compound  space group  case  method  result
ScTi3N4  Pm-3m  -  phonons alone in r2SCAN, at 300 K  electron MFP at 300 K (r²SCAN, incl. SOC correction if any) 4.2 nm; ρph(300 K) 18.78 μΩ-cm
CdI2-type zirconium ditelluride  -  -  r2SCAN+D4  magnetic moment per atom 0.00 Bohr magnetons per atom
double perovskite Mn2CrSbO6  -  -  r2SCAN meta-GGA  enthalpy of formation -1.93 eV atom⁻¹
Y2Hf2O5S2  I4/mmm  -  r2SCAN with independent particles and HSE06's gap, where absorption reaches 1 per μm  photon energy at α = 1 × 10⁴ cm⁻¹ 3.78 eV
monoclinic TaS3  P21/m  -  r2SCAN+rVV10  current spin polarisation (positive for majority spin) 0.00 %; rms group velocity of electrons at the Fermi energy 5.63 10⁵ m/s; minimum plasma frequency over all directions 0.23 eV; ρ × λ 64.0 10⁻¹⁶ Ω m²; best-axis ρλ product 22.0 10⁻¹⁶ Ω m²; Drude plasma frequency for E ∥ a 0.58 eV
ZrGeTe  P4/nmm  -  r2SCAN+D4  magnetic moment per atom 0.00 Bohr magnetons per atom
tristrontium silicate (Sr3SiO5)  I4/mcm  -  HSE06 hybrid DFT  theoretical Eg^dir 5.59 eV
Li2BaPt  Pmmn  start: r²SCAN  G₀W₀@r2SCAN  τe at 2 eV (G₀W₀) 3.2 fs; G0W0 electron inelastic mean free path at 2 eV 1.03 nm; G0W0 electron inelastic mean free path at 5 eV 0.4 nm
AlS  R3m  -  HSE06 hybrid DFT  theoretical energy band gap 2.20 eV
BiInS3  Pnma  temperature: 300  Boltzmann equation in r2SCAN+rVV10  directionally averaged lattice thermal conductivity κL at 300 K from the r2SCAN phonon BTE 1.52 W m⁻¹ K⁻¹; smallest principal value of the lattice thermal conductivity tensor at 300 K from the Boltzmann transport equation with r²SCAN 0.92 W m⁻¹ K⁻¹; κL,max/κL,min at 300 K (r2SCAN, BTE) 2.70; mean relative phonon linewidth at 300 K (BTE, r2SCAN) 3.69 %; proportion of κL due to wave-like phonon tunnelling at 300 K (Boltzmann equation, r2SCAN) 15.04 %
LaMg4Ag2  P42/mnm  -  r2SCAN meta-GGA  electrical resistivity of a square nanowire 8 nm wide at 300 K (r2SCAN, with any SOC correction) 32.5 μΩ-cm; Drude relaxation time at 300 K (r2SCAN, with any spin-orbit correction) 13.6 fs; phonon-limited resistivity at 77 K from the Ziman formula (r2SCAN, including any spin-orbit correction) 5.21 μΩ-cm; r²SCAN intraband plasma frequency with spin-orbit coupling correction, if any 3.68 eV; temperature coefficient of the phonon-limited resistivity at 300 K (r2SCAN, with any spin-orbit correction) 0.352 % per K; resistivity along the most resistive direction divided by that along the least resistive (r²SCAN, any spin-orbit correction included) 1.66
Ru3Rh7  P-6m2  -  r2SCAN meta-GGA  rms group velocity of electrons at the Fermi energy 4.94 10⁵ m/s; Drude plasma frequency for E ∥ a 7.98 eV; plasma frequency for light polarized along b 7.98 eV; c-axis plasma frequency 5.32 eV
Nb5Sb4  I4/m  -  r2SCAN meta-GGA  enthalpy of formation -0.37 eV atom⁻¹
YAuIn2  Cmcm  -  r2SCAN meta-GGA  enthalpy of formation -0.63 eV atom⁻¹
Ba3Zn2As4(11-2) surface  C2/m  -  r2SCAN+rVV10  electron work function 3.61 eV
Y2Ag3(112) surface  I4/mmm  -  r2SCAN meta-GGA  electron work function 3.17 eV